First-principles data

Crystal & Case & Functional & Remark & Result \\
\hline
amorphous In-Zn mixed oxide with a molar In-to-Zn ratio of 1:2 & Zn atom (bonded to 4 O; 3.83 Å from the defect) at an O vacancy holding two H (charge 0; as two H on metals; the missing O was bonded to 2 In and 2 Zn; nearest metals In at 2.1 Å, Zn at 2.2 Å, Zn at 2.4 Å, In at 2.8 Å and Zn at 3.0 Å) & LAK on r2SCAN geometries & such values missed their lab check; a learned potential made the glass; includes a lasting rearrangement of the glass & quadrupole coupling C_Q of ⁶⁷Zn -16.2 MHz \\
amorphous In-Zn mixed oxide with a molar In-to-Zn ratio of 1:5 & Zn atom (neighbours O at 1.87, 1.96, 2.04, 2.07 and 2.45 Å; nearest metal Zn at 2.74 Å; 3.59 Å from the defect) at interstitial H (charge +1; as a hydroxyl; nearest metals Zn at 2.2 Å, Zn at 2.3 Å, Zn at 2.4 Å, Zn at 2.5 Å and Zn at 2.6 Å) & HSE06 on r2SCAN geometries & such values missed their lab check; a learned potential made the glass & quadrupole coupling C_Q of ⁶⁷Zn -29.0 MHz; field-gradient asymmetry η 0.12 \\
a-InGaZnO (In:Ga:Zn = 5:1:3) & Zn atom (bonded to 5 O at 1.89 to 2.32 Å), defect-free, quenched sample 5 & r²SCAN & such values missed their lab check; a learned potential made the glass & quadrupole coupling C_Q of ⁶⁷Zn 24.7 MHz; field-gradient asymmetry η 0.73 \\
amorphous Ga-Zn oxide (Ga:Zn = 1:1) & Zn atom (bonded to 4 O; 3.53 Å from the defect) (the higher in coupling of 2 such) at an O vacancy holding one H (charge -1; as H on metal; the missing O was bonded to 2 Ga and 1 Zn; nearest metals Ga at 1.7 Å, Ga at 2.0 Å, Zn at 2.2 Å, Ga at 3.6 Å and Ga at 3.6 Å) & HSE06 on r2SCAN geometries & such values missed their lab check; a learned potential made the glass; metals trap two of the electrons; the sign means little, as η is near 1 & quadrupole coupling C_Q of ⁶⁷Zn 18.1 MHz \\
a-InGaZnO (In:Ga:Zn = 2:1:3) & Zn atom (bonded to 4 O; 2.47 Å from the defect) at an O vacancy (charge 0; the missing O was bonded to 2 In and 2 Zn; nearest metals In at 1.6 Å, Zn at 1.8 Å, In at 2.3 Å, Zn at 2.5 Å and Zn at 3.4 Å) & r²SCAN & such values missed their lab check; a learned potential made the glass & quadrupole coupling C_Q of ⁶⁷Zn 29.8 MHz; field-gradient asymmetry η 0.25 \\
amorphous In-Zn mixed oxide with a molar In-to-Zn ratio of 2:1 & Zn atom (bonded to 4 O; 4.00 Å from the defect) at an O vacancy holding one H (charge +1; as H on metal; the missing O was bonded to 4 In; nearest metals In at 2.1 Å, In at 2.2 Å, In at 2.4 Å, In at 2.8 Å and Zn at 3.7 Å) & r²SCAN & such values missed their lab check; a learned potential made the glass; the structure isn't a minimum in HSE06 & quadrupole coupling C_Q of ⁶⁷Zn 21.3 MHz; field-gradient asymmetry η 0.32 \\
amorphous Ga-Zn mixed oxide with a molar Ga-to-Zn ratio of 1:5 & Zn atom (bonded to 4 O; 2.48 Å from the defect) at interstitial H (charge +1; as a hydroxyl; nearest metals Zn at 2.5 Å, Zn at 2.5 Å, Zn at 2.6 Å, Zn at 2.8 Å and Zn at 2.9 Å) & HSE06 on r2SCAN geometries & such values missed their lab check; a learned potential made the glass; includes a lasting rearrangement of the glass; the sign means little, as η is near 1 & quadrupole coupling C_Q of ⁶⁷Zn -15.0 MHz \\
amorphous Ga-Zn mixed oxide with a molar Ga-to-Zn ratio of 2:1 & Zn atom (bonded to 4 O; 3.73 Å from the defect) at interstitial H (charge -1; as H on metal; nearest metals Ga at 1.6 Å, Zn at 1.8 Å, Zn at 3.0 Å, Ga at 3.4 Å and Ga at 3.4 Å) & r²SCAN & such values missed their lab check; a learned potential made the glass; usually not the lowest form at this charge & quadrupole coupling C_Q of ⁶⁷Zn 15.3 MHz; field-gradient asymmetry η 0.37 \\